Cu₃LiSSe in P3m1 / r2SCAN / theoretical lowest direct bandgap 1.086 eV
TaPtCoAl in P4mm / LDA / average volume per atom 13 Å³/atom